Calculated properties

When an O atom (bonded to 2 O) of intact adsorbed O3 on pristine copper (100) substrate (coverage 0.99 per nm²) is calculated with r2SCAN+rVV10 (remark: at best metastable, as a reacted form is lower), the shortest bond length O-O is 1.43 Å, the longest bond length O-O is 1.44 Å and the height above the adsorbate-free surface's top heavy atom is 2.3 Å.